At the PET-OMAD-S (machine-learned potential) level, orthorhombic Re2V2ZrHf [Imm2] (1/1 SL) shows an atomic volume of 16.4 A^3/atom.
According to DFT (PBEsol), chalcopyrite-type zinc tin antimonide has an atomic volume of 31.1 A^3/atom.
According to PET-OMat-S (machine-learned potential), monoclinic Ni4SiGe3 [Pm] has an atomic volume of 13.3 A^3/atom.
According to DFT (PBEsol), Hf2Zn [I4/mmm] has an atomic volume of 19.0 A^3/atom.